Simulation summary

1. As1 Cd1 Sb1 Sr2 (Cmc2₁, orthorhombic), +1% (010) biaxial strain: PET-OMat-S (machine-learned potential) lowest optical phonon at the zone centre (negative if imaginary) 49.02 cm⁻¹